DFT results

We ran TASK on r2SCAN+rVV10 geometries on a shorted capacitor of polar (Pca21) HfO2 (001) between W(110) electrodes (8 cation planes thick, bcc W strained to fit the film, abrupt single-domain model, polarization counted from cubic fluorite, with 1/2 O removed for each outermost cation at its top interface, polarized toward the top interface) (remark: not checked against measurements) and found that its n-type Schottky barrier shift at the top interface with respect to the stoichiometric case is -0.97 eV. We ran PBEsol on r2SCAN+rVV10 geometries on (001)-oriented polar orthorhombic Hf0.5Zr0.5O2 (space group Pca2_1) between short-circuited titanium-terminated TiN(111) electrodes (8 cation planes thick, ordered alloy, rock-salt TiN strained to fit the film, abrupt single-domain model, polarization counted from cubic fluorite, with 1 O removed for each outermost cation at its top interface, polarized away from the top interface) (remark: not checked against measurements; the film became distorted at an interface; the reference film became distorted at an interface) and found that its n-type Schottky barrier shift at the top interface with respect to the stoichiometric case is 0.17 eV. We ran PBEsol on r2SCAN+rVV10 geometries on (001)-oriented polar orthorhombic Hf0.5Zr0.5O2 (space group Pca2_1) between short-circuited tantalum-terminated TaN(111) electrodes (8-cation-layer single-domain film, chemically ordered alloy, rock-salt TaN electrodes strained to match it, abrupt interfaces, polarization relative to cubic fluorite, N-enriched top interface (1/2 atom added per outermost cation), polarized toward the top electrode) (remark: not checked against measurements; an electrode reconstructed; the film became distorted at an interface; an electrode reconstructed in the reference capacitor) and found that its n-type Schottky barrier shift at the top interface with respect to the stoichiometric case is -0.83 eV. When a shorted capacitor of polar (Pca21) HfO2 (111) between Ru(0001) electrodes (6 cation planes thick, hcp Ru strained to fit the film, abrupt single-domain model, polarization counted from cubic fluorite, with 1/2 O removed and 1/2 N added for each outermost cation at its top interface, polarized away from the top interface) is calculated with PBEsol on r2SCAN+rVV10 geometries (remark: not checked against measurements), the n-type Schottky barrier shift at the top interface with respect to the stoichiometric case is -0.05 eV. When an MFM capacitor at 0 V (ferroelectric: tetragonal P4mm BaTiO3 (001), both electrodes: Pt (001)) (17-cation-plane film, BaO-ended, fcc Pt epitaxially strained to the film, abrupt interfaces, one polar domain, outermost cation layer at the top interface 100 % Pb, negative bound charge at the top interface) is calculated with r2SCAN+rVV10 (remark: not checked against measurements), the n-type Schottky barrier shift at the top interface with respect to the stoichiometric case is 0.22 eV. We ran PBEsol on r2SCAN+rVV10 geometries on a shorted capacitor of wurtzite Al0.67Sc0.33N (0001) between Pt(111) electrodes (8 cation planes thick, ordered alloy with zigzag chains of the rarer cation, fcc Pt strained to fit the film, single domain, with In in place of all the outermost cations at its top interface, polarized away from the top interface) (remark: not checked against measurements; an interface reacted) and found that its n-type Schottky barrier shift at the top interface with respect to the stoichiometric case is 0.54 eV.